At the r2SCAN level, rubidium lead fluoride (R3c) shows a net moment of 0.00 μB per atom. At the r2SCAN+rVV10 level, Zn3Tl2Te4 (C222) shows a net moment of 0.00 μB per atom.